Simulation summary

CH2CCH2 adsorbed on Mo(111) | rev-vdW-DF2 (remark: this method missed its lab check on binding energies) | harmonic free energy of adsorption at 10 Pa (200 °C): -1.37 eV | harmonic free energy of adsorption at 10 Pa (300 °C): -1.10 eV | harmonic free energy of adsorption at 10 Pa (400 °C): -0.84 eV
tantalum carbide (Fm3̄m), Cl interstitial migration, at rest Cl takes a site of C and pushes that atom out | r2SCAN+rVV10 on rescaled r2SCAN geometries (remark: not checked against measurements; the small cell strains the interstitial, raising its energy; the small cell strains the saddle, raising its energy; a lower path may have been missed) | migration barrier for diffusion in three dimensions (without zero-point energy): 3.62 eV | migration barrier for diffusion in three dimensions (with zero-point energy from r2SCAN): 3.63 eV
Ti(CH3)Cp2 adsorbed on Si-terminated C54-TiSi2(111) | rev-vdW-DF2 (remark: some starts fell apart, so it may be short-lived) | shortest bond from adsorbate Ti to surface Si: 2.73 Å | longest Ti-C bond length within the adsorbate: 2.41 Å | longest C-C bond length within the adsorbate: 1.43 Å
rutile TiO2 with 2 Al for Ti and 1 O vacancy in 16 formula units, lowest arrangement found, (110) film at +2% biaxial strain, space group Cm, the ideal rutile cell's axes a ≤ b | GGA-PBEsol (remark: not checked against measurements; the rutile cell can't hold a distortion that may lower it; for one orientation of the dopants; the cell is polar, so this may be a frozen ferroelectric's response; undoped rutile TiO2 comes out much too soft; includes local shifts around the defects) | ionic polarization from formal charges: 15.4 μC/cm²
hydroxylated monoclinic ZrO2(-111), with 4.5 bridging OH per nm², HfCl4 adsorbed on a full inhibitor layer of aniline (bound by aniline + OH* → C6H6N* + H2O; 2.3 per nm²), 1.33 nm² cell | transition-state theory on rev-vdW-DF2//r2SCAN+rVV10 (remark: not checked against measurements; with estimated vibrations) | Arrhenius activation energy of molecular desorption (250 °C): 1.11 eV | log10 of the rate constant of molecular desorption in s⁻¹ (150 °C): 4.0 | log10 of the rate constant of molecular desorption in s⁻¹ (250 °C): 6.6 | log10 of the rate constant of molecular desorption in s⁻¹ (350 °C): 8.3
a-InGaZnO (In:Ga:Zn = 1:1:2), O atom (neighbours Ga at 1.84 Å (which has 3 O), Ga at 1.92 Å (5 O), In at 2.21 Å (6 O); 2.84 Å from the defect) at an O vacancy (charge +1; the missing O was bonded to 1 Ga and 2 Zn; nearest metals Ga at 1.8 Å, Zn at 2.0 Å, Zn at 2.4 Å, Zn at 3.5 Å and Zn at 3.7 Å) | LAK on r2SCAN geometries (remark: not checked against measurements; a learned potential made the glass; this form is never the stable one in HSE06) | isotropic ¹⁷O hyperfine coupling: -68.2 MHz | principal ¹⁷O hyperfine value (smallest in size): -55.5 MHz | principal ¹⁷O hyperfine value (middle in size): -56.2 MHz | principal ¹⁷O hyperfine value (largest in size): -92.9 MHz
gaseous MoH2F, name: fluorodihydridomolybdenum | r2SCAN-D4//ωB97X-D3(BJ) (remark: not checked against measurements) | vertical ionization energy: 9.09 eV | adiabatic ionization energy (the cation is rearranged): 8.43 eV | vertical electron affinity: 0.70 eV | adiabatic electron affinity: 1.37 eV | anion vertical detachment energy: 2.16 eV
gas-phase reaction BCl2(OMe) → BCl2 + OMe | a collision-limit estimate on r2SCAN-D4//PBE0-D3(BJ) (remark: not checked against measurements) | log10 of an upper bound on the high-pressure rate constant in s⁻¹ (200 °C): -39.5 | log10 of an upper bound on the high-pressure rate constant in s⁻¹ (300 °C): -29.3 | log10 of an upper bound on the high-pressure rate constant in s⁻¹ (400 °C): -22.2
decomposition of adsorbed SiCl₂OCH(CH₂N(CH₃)₂)(CH₃) to adsorbed SiClOCH(CH₂N(CH₃)₂)(CH₃) and adsorbed Cl over Ni-terminated δ-Ni₂Si(100) (indexed with b < a < c) | rev-vdW-DF2 (remark: not checked against measurements) | reaction energy (each species adsorbed separately): -0.15 eV
Zr–Os pair (neutral atoms, isolated), lowest electronic state found, head-on collision, by centre-of-mass energy | scalar-relativistic PBE0 (remark: not checked against measurements) | distance of closest approach (at 300 eV): 0.941 Å | distance of closest approach (at 1000 eV): 0.710 Å | distance of closest approach (at 3000 eV): 0.522 Å
Y (P63/mmc), I2 stacking fault on (0001) | PBEsol on r2SCAN geometries (remark: not checked against measurements) | fault energy: 61.5 mJ/m²
CHOH* → CH* + OH* on Ru(101̄1) | rev-vdW-DF2 (remark: this method missed its lab check) | activation barrier from the adsorbed reactant: 0.27 eV
NbCl₅ on β-Si₃N₄(0001) with surface coverages of 6.0 NH₂/nm² and 6.0 NH/nm², coverage 0.67 per nm², intact | ωB97M-V//r2SCAN+rVV10 (remark: not checked against measurements) | adsorption energy (negative if bound): -1.49 eV
gas-phase reaction Ta(NH2)5 → Ta(NH2)4 + NH2 | PBE0-D3(BJ) | Ta-N distance to the leaving ligand in the reactant: 2.024 Å | total Wiberg-Mayer bond order to the leaving ligand: 0.96 | relaxed force constant of the bond that breaks: 289 N/m | Bader charge on the leaving ligand in the reactant: -0.57 e | electronic dissociation energy to unrelaxed fragments: 439 kJ/mol
Be–K pair (neutral atoms, isolated), lowest electronic state found, relative to the separate atoms | scalar-relativistic CCSD(T) (remark: not checked against measurements) | interaction energy (2.2 Å apart): 1.468 eV | interaction energy (2.4 Å apart): 0.943 eV | interaction energy (2.6 Å apart): 0.477 eV | interaction energy (2.8 Å apart): 0.188 eV | interaction energy (3 Å apart): 0.031 eV
reaction [Zn(H₂O)₆]²⁺ + CH₄N₂S ⇌ [Zn(CH₄N₂S)(H₂O)₅]²⁺ + H₂O in aqueous solution, ligand, in any protonation state: thiourea | PBE0-D3(BJ)/SMD//B3LYP-D4 with no outer waters (remark: the same calculation in ωB97M-V/SMD missed its lab check; the method's mean absolute error on like measurements is 8.8 log units) | log10 of the binding constant at 25 °C: 0.5
scission of surface-bound Zn(C₂H₅)₂ into surface-bound Zn(C₂H₅) and C₂H₅ on Ir(111) predosed with F to 11.6 atoms/nm², 1.03 nm² cell | RPBE//rev-vdW-DF2 (remark: a reactant or product has no intact minimum; further bonds break past the saddle; it binds differently on the clean surface) | energy of the transition state less that on the clean surface, both relative to the gas: -1.26 eV
the third transition state in the aqueous cleavage of the Si-O bond of Si(OH)3-OSiH3 (a cluster model of SiO2) by H2F3⁻, 3 further explicit waters, etchant at 1 mol/L, associative path; at this point: H transfer | B3LYP-D4/C-PCM | Si-O distance (bond to the leaving group): 1.910 Å | magnitude of the imaginary frequency: 407 cm-1
non-crystalline InGaZnO₄ formed by cooling at 3 kelvin per picosecond, O atom (bonded to 2 In and 2 Zn; 2.96 Å from the defect) at an O vacancy (charge +2; the missing O was bonded to 2 In, 1 Ga and 1 Zn; nearest metals In at 2.3 Å, Zn at 2.4 Å, In at 2.4 Å, Ga at 2.7 Å and Zn at 3.2 Å) | r²SCAN (remark: such values missed their lab check; a learned potential made the glass) | quadrupole coupling C_Q of ¹⁷O: -2.74 MHz | field-gradient asymmetry η: 0.54
β-Ga2O3 (C2/m), vacancy of Ga, on the Ga site with 4 O neighbours at a mean 1.84 Å, net spin 1 μB at charge -2 and 0 μB at charge -3, in a metastable form at charge -2 | DD-r2SCAN (remark: one charge is never the lowest (negative U)) | mass-weighted displacement ΔQ between the charge states (-2/-3): 3.04 amu^½ Å | largest displacement of an atom between the charge states (-2/-3): 0.20 Å
clean W(100) surface, one impact of a neutral 15 eV He atom, incident along the normal, on a line that passes 1.46 Å from W at the top and 1.59 Å from W at the top, slab at 0 K | r2SCAN+rVV10 on r2SCAN geometries (remark: not checked against measurements; one trajectory, not a mean; too near zero to tell its sign) | lasting energy change (of the relaxed slab and whatever left it, at rest, over the untouched slab and the free projectile): 0.00 eV
bare Si(100) p(2×2) surface with tilted dimers, S atom (bonded to 2 C) of intact adsorbed thiophene, coverage 0.85 per nm² | PBEsol ΔSCF on r2SCAN+rVV10 geometries (remark: its lab check passed, but had no case like this) | core-level S 2p3/2 binding energy (from the vacuum level of the adsorbate-free surface, calibrated to one measured line): 167.48 eV
interstitial F in amorphous In-Ga-Zn oxide (In:Ga:Zn = 2:1:3), at a site where it rests at charge -1 as a fluoride ion, with F bonded to Zn at 1.94 Å, In at 2.35 Å, Fermi level at the conduction band minimum, against ½F2 | HSE (remark: a learned potential made the glass; not checked against measurements; one site in one model) | formation energy (charge -1): -2.80 eV
the reaction SiH2OH* → SiH2* + OH* on Si-terminated tetragonal MoSi2(112) | rev-vdW-DF2 (remark: this method missed its lab check) | activation barrier from the adsorbed reactant: 0.10 eV